Computed values

optB88-vdW gives S incorporated on the As sublattice (site 4 of 4) in monoclinic In₂GaPAs₂ (Pm, No. 6) (1 in every 8 substituted) (remark: doubtful: it includes the strain energy of another functional's geometry) a substitution energy E_sub of -0.6 eV.